{"compound": "LaNiO3", "space_group": "Pm-3m, no. 221", "system": "double counting: following, kelvin: 600", "method": "PBEsol+DMFT at 600 K", "proportion of states on the magnetic ions at the poorer edge of the DMFT band gap, defined as 0 if the gap is absent or set by a broad band [%]": 0.0}
{"compound": "Mn2Ir2Al", "space_group": "I4/mmm, no. 139", "system": "double counting: fixed, kelvin: 600", "method": "PBEsol+DMFT at 600 K with a fixed double counting", "proportion of states on the magnetic ions at the poorer edge of the DMFT band gap, defined as 0 if the gap is absent or set by a broad band [%]": 0.0}
{"compound": "Rb3Co2O5", "space_group": "Cm, no. 8", "system": "double counting: fixed, kelvin: 600", "method": "PBEsol+DMFT at 600 K with a fixed double counting", "proportion of states on the magnetic ions at the poorer edge of the DMFT band gap, defined as 0 if the gap is absent or set by a broad band [%]": 0.0}
{"compound": "CoNi14In7", "space_group": "Amm2, no. 38", "system": "double counting: fixed, kelvin: 300", "method": "PBEsol+DMFT at 300 K with a fixed double counting", "proportion of states on the magnetic ions at the poorer edge of the DMFT band gap, defined as 0 if the gap is absent or set by a broad band [%]": 0.0}
{"compound": "Li5Ni2NbO8", "space_group": "P2, no. 3", "system": "double counting: following, kelvin: 600", "method": "PBEsol+DMFT at 600 K", "proportion of states on the magnetic ions at the poorer edge of the DMFT band gap, defined as 0 if the gap is absent or set by a broad band [%]": 1}
{"compound": "Co9NiH2", "space_group": "P4/m", "system": "double counting: fixed, kelvin: 600", "method": "PBEsol+DMFT at 600 K with a fixed double counting", "proportion of states on the magnetic ions at the poorer edge of the DMFT band gap, defined as 0 if the gap is absent or set by a broad band [%]": 0.0}
{"compound": "CaFeGe", "space_group": "P4/nmm", "system": "double counting: fixed, kelvin: 600", "method": "PBEsol+DMFT at 600 K with a fixed double counting", "proportion of states on the magnetic ions at the poorer edge of the DMFT band gap, defined as 0 if the gap is absent or set by a broad band [%]": 0.0}
{"compound": "YCrBr", "space_group": "P-3m1, no. 164", "system": "double counting: following, kelvin: 600", "method": "PBEsol+DMFT at 600 K", "proportion of states on the magnetic ions at the poorer edge of the DMFT band gap, defined as 0 if the gap is absent or set by a broad band [%]": 0.0}